DFT results

With r2SCAN meta-GGA, we obtain for arsenic replacing phosphorus (AsP) in Y6SbP2Se3 (P-1) (1-in-6 replacement) a D(E) averaged from about 0.4 eV below to about 0.4 eV above EF of 0.316 states/eV per atom.

With r2SCAN+rVV10, we obtain for MnIr7 (I4/mmm) a D(E) averaged from about 0.4 eV below to about 0.4 eV above EF of 0.880 states/eV per atom and a maximum spin magnetic moment on a single atom of 3.672 μB.